Computed values

[r2SCAN] tetragonal Bi3GaHf2 (No. 115): ε1 at 633 nm = 10, imaginary part of the dielectric function at 633 nm = 18
[r2SCAN] orthorhombic Ag3Ba (No. 59): ε1 at 633 nm = -9.7, imaginary part of the dielectric function at 633 nm = 10
[r2SCAN] NbRhSi (Pnma): ε1 at 633 nm = 4.1, imaginary part of the dielectric function at 633 nm = 29
[r2SCAN] hexagonal AlNi2Si (No. 194): ε1 at 633 nm = 3.2, imaginary part of the dielectric function at 633 nm = 17